Helium interstitial migration in orthorhombic HfO₂ (hafnium oxide) in Pca2₁, no. 29 (path: the lowest for long-range travel along one line, charge 0) was studied in DFT-r2SCAN (remark: a rival form or path lies close; not checked against measurements), where its volume of migration, defined as +∂Em/∂p equals 4.5 Å³, its rate of change of the diffusion barrier with equibiaxial tensile strain in the (001) plane equals -172 meV/% and its dE_m/dε (uniaxial stress ∥ [100], tensile ε > 0) equals -75 meV/%.
the CH₂CH₂I adsorbate on Ir(111) was studied in r²SCAN+rVV10//rev-vdW-DF2 (remark: the same calculation in rev-vdW-DF2 missed its lab check), where its formation energy w.r.t. CH₄(g) + HI(g) + H₂(g) equals 0.33 eV.
The band of the bend of SiH bonded to three Si (2 modes per cell) at the reacting site before the step SiH2Cl* → SiH* + HCl(g) (at two bonded surface atoms (Ge-SiH2Cl and Ge-H)) on otherwise hydrogen-terminated Si(110) surface (cell area 1.3 nm²) was studied in rev-vdW-DF2, where its ω_harm (intensity-weighted mean) equals 607 cm^-1.
the aqueous equilibrium [Ni(H2O)6]²⁺ + C10H12N2O8⁴⁻ ⇌ [Ni(C10H12N2O8)(H2O)]²⁻ + 5 H2O (ligand, in any protonation state: ethylenediaminetetraacetate) was studied in ωB97M-V/SMD//B3LYP-D4 with 12 explicit outer waters (remark: this method missed its lab check; the method's mean absolute error on like measurements is 1.8 log units; a species may have a lower form), where its lg K for complex formation at 25 °C equals 32.8 and its standard reaction free energy ΔG° at 25 °C equals -187.4 kJ mol⁻¹.
A Ga atom (bonded to 4 O; 3.43 Å from the defect) at an O vacancy (charge 0; the missing O was bonded to 1 In and 2 Ga; nearest metals Ga at 1.4 Å, Ga at 2.0 Å, In at 2.1 Å, Ga at 3.4 Å and Ga at 3.4 Å) in amorphous indium-gallium oxide (1:2 In:Ga) was studied in DFT-r2SCAN (remark: not checked against measurements; a learned potential made the glass; with the core hole its sign may differ), where its Ga 1s BE shift (initial state only) vs. mean Ga BE of the defect-free film equals 0.42 eV and its initial-state Ga 1s core-level binding energy shift relative to the same atom in the defect-free structure equals 0.27 eV.
Within transition-state theory on optB88-vdW//r²SCAN+rVV10, the reaction Hf(NEtMe)4 → C12H31HfN4* + H* (by C-H scission, with the H going to the surface's N; Hf(NEtMe)4 = tetrakis(ethylmethylamido)hafnium) on bare TiN(100) (1.16 nm² cell, gas at 10 Pa) (remark: r2SCAN+rVV10 missed its lab check on sticking probabilities; crowded by its periodic images; the product can fall back, so it assumes a further step that takes 1 s; with estimated vibrations) is found to have a log10(net TOF / s⁻¹) at 150 °C, without competing reactions of -13.9, a log10(net TOF / s⁻¹) at 250 °C, without competing reactions of -11.4, a log10(net TOF / s⁻¹) at 350 °C, without competing reactions of -9.9 and a log10(net TOF / s⁻¹) at 450 °C, without competing reactions of -11.2.
Within r²SCAN+rVV10, one NH3 molecule in hydrogenated amorphous Si network (H₁₂Si₁₀₈) in which 10% of the atoms are H (lowest-energy interstitial site of one cell, centre 2.73 Å from the nearest pristine host atom, shortest nonbonded contact H···H 1.85 Å, static configuration) (remark: a learned potential made the glass; bonds of the glass change) is found to have a harmonic vibrational frequency of the guest's 7th highest mode with the glass atoms frozen of 780 cm^-1, a harmonic vibrational frequency of the guest's 8th highest mode with the glass atoms frozen of 760 cm^-1, a harmonic vibrational frequency of the guest's 9th highest mode with the glass atoms frozen of 400 cm^-1, a harmonic vibrational frequency of the guest's 10th highest mode with the glass atoms frozen of 210 cm^-1, a harmonic vibrational frequency of the guest's 11th highest mode with the glass atoms frozen of 180 cm^-1 and a harmonic vibrational frequency of the guest's 12th highest mode with the glass atoms frozen of 170 cm^-1.
An O atom (bonded to 1 Ga and 2 Zn; 2.55 Å from the defect) at interstitial H (charge -1; as H on metal; nearest metals In at 1.9 Å, Ga at 2.0 Å, Zn at 2.6 Å, Ga at 3.1 Å and Zn at 3.4 Å) in InGaZnO₄ with an amorphous structure was studied in DFT-r2SCAN (remark: such values missed their lab check; a learned potential made the glass; usually not the lowest form at this charge), where its C_Q(¹⁷O) equals 2.70 MHz and its EFG tensor asymmetry equals 0.68.